Computed values

Q: What does r2SCAN+rVV10 give for Sb3Te4 (space group R-3m) (no spin)?
A: The formation energy per atom is -0.1 eV per atom.

Q: What does r²SCAN give for Ti₃₅Ta (space group P-6m2, hexagonal) (no spin)?
A: The formation energy per atom is 0.0 eV per atom.